At the HSE06 level, the point defect Ni_{Ti} in anatase (TiO2) (spin-polarized, total moment 1 μB at charge state +1 and 0 μB at charge state 0) (remark: the same atoms are lower as another defect; a lower electronic state was found; such barriers missed their lab check, and real ones can be far lower) shows a classical electron capture barrier at charge +1 from the configuration coordinate diagram of 0.55 eV.
At the r2SCAN level, N on O's site next to a vacancy of Ga in β-Ga2O3 (C2/m) (on the Ga site with 4 O neighbours at a mean 1.84 Å and the O site with 3 Ga neighbours at a mean 1.87 Å, net spin 0 μB at charge +2 and 1 μB at charge +1) (remark: one charge is never the lowest (negative U); the same atoms are lower as another defect; it has rearranged away from the named sites; the host also self-traps holes; such barriers missed their lab check, and real ones can be far lower) shows a classical hole-capture energy barrier from the crossing of the configuration-coordinate curves, initial charge +1 of 0.01 eV.
According to HISS, a N_{Si}-Au_{Si} pair in Si (spin-polarized, total moment 1 μB at charge state +1 and 2 μB at charge state 0) (remark: the spin is unsure; from an extrapolated curve; such barriers missed their lab check, and real ones can be far lower) has a classical hole-capture energy barrier from the crossing of the configuration-coordinate curves, initial charge 0 of 0.03 eV.
At the HISS level, interstitial O in HfO2 (Pca21) (net spin 1 μB at charge +1 and 0 μB at charge 0) (remark: one charge is never the lowest (negative U); such barriers missed their lab check, and real ones can be far lower) shows a classical hole-capture energy barrier from the crossing of the configuration-coordinate curves, initial charge 0 of 0.00 eV and an Eb (Marcus), hole capture, q = 0 of 0.01 eV.
At the HSE06 level, a W_{In}-Sn_{In} pair in InGaZnO4 (P2/m) (cation-ordered, two In sites, one 6-fold O-coordinated at a mean 2.19 Å, the other 6-fold O-coordinated at a mean 2.19 Å, total moment 1 μB (charge +3) and 2 μB (charge +2), metastable at charge +2) (remark: the pair isn't bound at some charges; from an extrapolated curve; such barriers missed their lab check, and real ones can be far lower) shows a classical electron capture barrier at charge +3 from the configuration coordinate diagram of 0.04 eV, a ΔEb for e⁻ capture (Marcus), initial charge state +3 of 0.04 eV, a classical hole-capture energy barrier from the crossing of the configuration-coordinate curves, initial charge +2 of 0.53 eV and an Eb (Marcus), hole capture, q = +2 of 0.48 eV.
At the r2SCAN level, the point defect Te_{O} in α-Al2O3 (net magnetization 1 μB (q = +5), 0 μB (q = +4), metastable geometry for q = +4) (remark: it has rearranged away from the named sites; an unsure charge correction; such barriers missed their lab check, and real ones can be far lower) shows a classical hole-capture energy barrier from the crossing of the configuration-coordinate curves, initial charge +4 of 0.00 eV and an Eb (Marcus), hole capture, q = +4 of 0.00 eV.
According to HSE06, a H_{i}-V_{Si} pair in beta-Si3N4 (net magnetization 0 μB (q = -1), 1 μB (q = -2), metastable geometry for q = -2) (remark: a lower electronic state was found; one charge is never the lowest (negative U); the carrier moves to other atoms on the way, and a lower barrier may exist; one vibration describes it poorly; such barriers missed their lab check, and real ones can be far lower) has a classical electron capture barrier at charge -1 from the configuration coordinate diagram of 0.00 eV and a ΔEb for e⁻ capture (Marcus), initial charge state -1 of 0.01 eV.
At the DD-r2SCAN level, C on O's site in hexagonal La2O3 (P-3m1) (net spin 1 μB at charge +1 and 2 μB at charge 0, in a metastable form at charge 0) (remark: one charge is never the lowest (negative U); from an extrapolated curve; such barriers missed their lab check, and real ones can be far lower) shows a classical electron capture barrier at charge +1 from the configuration coordinate diagram of 0.00 eV and a ΔEb for e⁻ capture (Marcus), initial charge state +1 of 0.00 eV.